Simulation summary

| Compound | Symmetry | Case | Theory | Remark | Result |
|---|---|---|---|---|---|
| Sr$_{3}$Pt$_{4}$Al$_{4}$ | I$\bar{4}$2m | - | mBEEF | - | density of states within about 0.4 eV of the Fermi level 0.441 states/eV per atom |
| InGaAl₈N₁₀ | P4/m | - | hybrid DFT (HSE06) | - | energy of mixing from GaAl4N5 and InAl4N5 in the I4/m structure 11.14 meV/atom |
| (110) Ag$_{3}$Cu$_{7}$ surface | P4/mmm | d$_{slab}$ = 6.0 Å | DFT (r2SCAN) | doubtful | density of states within about 0.2 eV of the Fermi level 0.407 states/eV per atom |
| (11$\bar{2}$0) Sc$_{2}$PBi surface | R3m | d$_{slab}$ = 5.6 Å | PET-OMAD-S (machine-learned potential) | - | surface energy 1.23 J/m2 |
| (10$\bar{1}$0) PdAuSb$_{2}$ surface | P$\bar{3}$m1 | d$_{slab}$ = 7.4 Å | LDA+SOC | - | density of states within about 0.2 eV of the Fermi level 0.541 states/eV per atom |
| (100) Cs$_{2}$GeF$_{2}$Cl$_{4}$ surface | I4/mmm | d$_{slab}$ = 3.5 Å | hybrid DFT (HSE06) | - | calculated band gap 5.08 eV |
| Y$_{5}$P$_{4}$S | I4/m | - | DFT (r2SCAN) | - | volume 22.6 Å³/atom |
| YC$_{3}$O$_{6}$H$_{3}$ | R3m | O-site N (2-fold site), 1/12 substitution | DFT-PBEsol | - | calculated gap between filled and empty levels 0.837 eV |
| beta-bismuth(I) iodide | C2/m | I-site Se (site 2 of 2), 1/12 substitution | SevenNet-0 (machine-learned potential) | doubtful: it includes the strain energy of another functional's geometry | substitution energy 0.46 eV |
| Cu3Sn | P63/mmc | - | DFT (LDA) | - | density of states within about 0.2 eV of the Fermi level 0.256 states/eV per atom |
| Ti2Ir2In | P4/mbm | neutral Ti-on-In antisite, 30-atom cell | optB88-vdW | - | density of states within about 0.4 eV of the Fermi level 0.693 states/eV per atom |
| Pb$_{3}$CdSn$_{2}$Te$_{6}$ | Pm | - | TM | - | density of states within about 0.4 eV of the Fermi level 0.103 states/eV per atom |